a free-standing (-111) film of 5 cation layers cut from monoclinic (P21/c) Hf0.5Zr0.5O2, Hf and Zr in alternate planes, with 3 H2O taken up on each face per 44 Å² cell
functional: r2SCAN+rVV10
remark: not checked against measurements
surface stress along the cell's 6.73 Å edge (positive if tensile): 1.11 N/m
surface stress perpendicular to the cell's 6.73 Å edge (positive if tensile): 1.13 N/m
magnitude of the shear surface stress along the cell's 6.73 Å edge: 0.00 N/m